First-principles data

At the DFT (r2SCAN) level, Ag5Co6Ir in Cmmm, orthorhombic shows an average DOS within approximately ±0.4 eV of the Fermi level of 0.632 states/eV per atom, a degree of spin polarisation around EF of -59.13 % and a largest local magnetic moment (spin contribution) of 2.072 μ_B.
According to SCAN0, KZnCoH6 in P312 (at 10 GPa) has a theoretical Eg of 3.7 eV.
According to WC, In5MnLa in P4/mmm, tetragonal ((100) in-plane biaxial strain of -0.5%) has an average DOS within approximately ±0.2 eV of the Fermi level of 0.600 states/eV per atom, a degree of spin polarisation around EF of -26.55 % and a largest local magnetic moment (spin contribution) of 2.989 μ_B.
At the HSEsol level, GaBa5 in P4/mmm, tetragonal shows a theoretical Eg of 0.0 eV.
According to DFT (PBEsol), Ge7C in P-43m, cubic has a V/N of 20 Å³/atom.
At the DFT (PBEsol) level, Ga3PdCa3Ge2 in P-62m, hexagonal shows an average DOS within approximately ±0.2 eV of the Fermi level of 0.308 states/eV per atom.
At the hybrid DFT (HSE06) level, GaAl6ScN8 in P3m1, trigonal (+3.6% [0001] uniaxial strain) shows a theoretical Eg^dir of 4.210 eV and a median energy of optical transitions of 9.518 eV.
At the r2SCAN+rVV10 level, Ge9C7 in P3m1 shows a V/N of 14 Å³/atom.
Experimentally, AuIn (phase not stated) has a band gap of 0 eV (a metal, no gap). At the DFT (LDA) level, AuIn in P21/m shows a theoretical Eg of 0.0 eV.
At the LDA+U level, Fe2SrBa3Se9 in P3m1, trigonal (remark: not the ground state) shows a magnetic moment of 0.0 Bohr magnetons per atom.
At the hybrid DFT (HSE06) level, CuMgSTe in P4/mmm, tetragonal (under 4.5 GPa) shows a V/N of 19 Å³/atom.
According to DFT (r2SCAN), Mg3RhO6 in R-3 (remark: doubtful: a missing or small moment may come from starting with too little spin, or none) has a formation enthalpy of -2.0 eV/atom.
At the evGW0@r2SCAN level, MgCa2O3 in P-3m1, trigonal shows a theoretical Eg^dir of 6.899 eV.
At the PET-OMat-S+D3(BJ) (machine-learned potential) level, Al2In3P3As2 in R3m, rhombohedral ((0001) in-plane biaxial strain of -3.6%) shows an elastic strain energy of 29.23 meV per atom and an average in-plane normal stress (+ tensile, − compressive) of -5.494 GPa.
According to r2SCAN+D3(BJ), VNO2F6 in Cmmm (at 2 GPa) has a V/N of 11 Å³/atom.
According to evGW@r2SCAN, La2CdPtO6 in R-3 (-2.4% uniaxial strain along [1-100]) has a theoretical Eg^dir of 4.051 eV.